Simulation summary

Task: estimate the GGA-PBEsol result for Y₅LiIn₄ (space group No. 123).
Answer: volume 25 Å³/atom